Computed values

[PBE] Cr₂PCl (space group P4mm) (remark: doubtful: it includes the strain energy of another functional's geometry): energy of formation = -0.03 eV/atom
[PW91] ordered Ge₀.₁Si₀.₉ (space group I4̄m2): energy of formation = 0.01 eV/atom
[LAK] WAu (space group Pm3̄m): energy of formation = 1.06 eV/atom
[PBE+U] La3SmCr4O12 (space group Pm): energy of formation = -3.19 eV/atom
[r²SCAN] TaW (space group R3̄m) (remark: doubtful: it includes the strain energy of another functional's geometry): energy of formation = 0.44 eV/atom
[PBE] Co12Ni10InSi6 (space group F-43m): energy of formation = -0.14 eV/atom
[LDA] Mg₂ZnCu₃ (space group R3̄m): energy of formation = -0.19 eV/atom
[MACE-MPA-0 (machine-learned potential)] HgZnSeTe (space group R3m): energy of formation = -0.38 eV/atom
[PBEsol] Cd3SeTe2 (space group I4/mmm): energy of formation = -0.31 eV/atom
[r²SCAN] SiC (space group Pmm2): energy of formation = 0.49 eV/atom; vs experimental value: SiC (phase not stated): formation enthalpy = -65.3 kJ/mol, or -0.338 eV/atom (298 K, marked uncertain)
[r²SCAN] 18R-ZnS (space group R3m) (remark: doubtful: it includes the strain energy of another functional's geometry): energy of formation = -0.98 eV/atom; vs experimental value: ZnS (sphalerite, F-43m): formation enthalpy = -205 kJ/mol, or -1.0624 eV/atom
[PBE+D3(BJ)] BaMg₂Bi₂ (space group P3̄m1): energy of formation = -0.62 eV/atom
[r²SCAN] Sr₂HfZrO₆ (space group P4/mmm) (remark: doubtful: it includes the strain energy of another functional's geometry): energy of formation = -3.66 eV/atom
[LDA] tausonite (SrTiO₃): energy of formation = -3.59 eV/atom; vs experimental value: formation enthalpy = -1672.4 kJ/mol, or -3.4666 eV/atom (298 K)
[PET-OMAD-S (machine-learned potential)] CsN₃ (space group P4/mmm): energy of formation = -0.26 eV/atom; vs experimental value: CsN3 (I4/mcm): formation enthalpy = -9.92 kJ/mol, or -0.0257 eV/atom
[optB86b-vdW] Ge₃C (space group P2₁/m) (remark: doubtful: it includes the strain energy of another functional's geometry): energy of formation = 0.83 eV/atom